When ordered Cd₀.₂Hg₀.₈Se₀.₃S₀.₁Te₀.₆ [Pm, #6] is calculated with SCAN0, the calculated band gap is 0.47 eV.
When C₁₀H₁₀O₄S₂ [P1̄, #2] (pressure: 8 GPa) is calculated with HSE06+D3, the calculated band gap is 3.47 eV.
We ran SOGGA on Cu2ZnGeTe4 [I-42m] (+2.25% shear strain between [001] and [100]) and found that its calculated band gap is 0.00 eV.
We ran HSE06 on Cd₆O₈Si [Fm3̄m, #225] (pressure: 2 GPa) and found that its calculated band gap is 1.41 eV.
We ran GW (G0W0@HSE06) on the sodium scandium sulfide NaScS₂ [R3̄m, #166] (+1.5% [112̄0] uniaxial strain) and found that its calculated band gap is 3.62 eV.
When RbSbSeTe [R3m, #160] (in the unit cell of KSbSeTe) is calculated with HSE06, the calculated band gap is 1.27 eV.
We ran HSE06 on Sr2ZrPt3Sb4 [P-4m2] (-2.4% biaxial strain in the (001) plane) and found that its calculated band gap is 0.00 eV.
When the thallium manganese fluoride Tl₂MnF₄ [I4/mmm, #139] is calculated with N12, the calculated band gap is 0.77 eV.
We ran PBEsol+DMFT on MnCu₄Hg₅ intermetallic [P4/mmm, #123] (ε_biax = +2.4% in the (001) plane, all other strains zero) and found that its calculated band gap is 0.00 eV.
We ran HSE06 on BaBrSbSr [R3m, #160] (in the unit cell of BaSrSbI) and found that its calculated band gap is 1.82 eV.
When PbCd3S4 [Pm] (+2.25% biaxial strain in the (001) plane, other dimensions held) is calculated with LC-ωPBE, the calculated band gap is 6.19 eV.
We ran evGW0@r2SCAN on Bi₆O₈Te [R3̄, #148] and found that its calculated band gap is 2.79 eV.
When WO3 [P-421m] (-0.8% uniaxial strain along [001]) is calculated with optB88-vdW, the calculated band gap is 1.19 eV. As measured, unstrained WO3 (monoclinic, P21/c) has a band gap of 2.79 eV (powder, sheet-like crystals with predominant {002} facets).
When the uranium rhodium germanide URh₂Ge₂ [I4/mmm, #139] is calculated with HSE06, the calculated band gap is 0.00 eV. Experiment gives URh2Ge2 (phase not stated) a band gap of 0 eV (a metal, no gap).
We ran PBEsol on Al₅As₄In₂Sb₃ [R3m, #160] (uniaxial [0001] strain of +1.5%, laterally clamped) and found that its calculated band gap is 0.00 eV.
When ordered In₀.₅Ga₀.₅B₂ [Immm, #71] is calculated with r²SCAN, the calculated band gap is 0.00 eV.